Computed values

| compound | system | functional | remark | orders of magnitude by which uptake on Mo(110) is faster than on SiO₂ at 150 °C | orders of magnitude by which uptake on Mo(110) is faster than on SiO₂ at 250 °C | orders of magnitude by which uptake on Mo(110) is faster than on SiO₂ at 350 °C |
|---|---|---|---|---|---|---|
| bare Mo(110) versus amorphous SiO2 with 4.1 OH per nm² | initial uptake of tetrakis(dimethylamido)molybdenum after the inhibitor aniline (100 Pa; a full layer wherever it stays), precursor at 10 Pa | transition-state theory on optB88-vdW//r2SCAN+rVV10 (no better than guessing on published processes) | r2SCAN+rVV10 missed its lab check on sticking probabilities; first steps on ideal surfaces, not a film's selectivity; one patch of a glass that a learned potential made; the slab has a lower form; this approach missed its lab check on selectivity; uptake on SiO2 may be too high | -18.3 | -16.6 | -15.4 |